First-principles data

| formula | symmetry | method | result |
|---|---|---|---|
| monoclinic strontium zinc silicide Sr₂ZnSi | P2₁/m | r2SCAN | Zn 3d electron count per atom (filled states) 10; DOS-weighted average of E − EF over occupied Zn 3d states -7.29 eV; Si 3p electron count per atom (filled states) 4.3; DOS-weighted average of E − EF over occupied Si 3p states -1.56 eV |
| cubic ordered In₀.₂₅Ga₀.₇₅ | Fm-3m | r2SCAN | In 5s electron count per atom (filled states) 1.1; DOS-weighted average of E − EF over occupied In 5s states -4.80 eV; In 5p electron count per atom (filled states) 1.7; DOS-weighted average of E − EF over occupied In 5p states -4.41 eV; Ga 4s electron count per atom (filled states) 1.3; DOS-weighted average of E − EF over occupied Ga 4s states -4.99 eV |